First-principles data

Task: estimate the LDA result for tetragonal YSc<sub>2</sub>InN<sub>4</sub> [I4/mmm] (remark: doubtful).
Answer: direction-averaged hole mass m<sub>h</sub> (harmonic mean) 0.514 m_e